compound & space group & system & functional & d(O–O) at the defect [angstrom] \\
\hline
monoclinic hafnium(IV) oxide & #14 & defect pair of substitutional Ti on the Hf site and a native O interstitial, C1-symmetric defect at the 3-fold O site, q = 0 & RPBE at r2SCAN's lattice & 1.494 \\